Simulation summary

According to HSE06 on r²SCAN geometries, an H atom (neighbours Zn at 1.82 Å (which has 3 O), In at 2.04 Å (5 O); nearest O at 2.69 and 2.75 Å) at an O vacancy holding one H (charge +1; as H on metal; the missing O was bonded to 2 In and 2 Zn; nearest metals Zn at 2.0 Å, In at 2.2 Å, Zn at 2.3 Å, In at 2.4 Å and In at 2.8 Å) in a-In-Zn-O (cation ratio In:Zn = 1:5) (remark: such values missed their lab check, which had only other elements; a learned potential made the glass) has a quadrupole coupling C_Q of ²H of 0.029 MHz and a field-gradient asymmetry η of 0.64.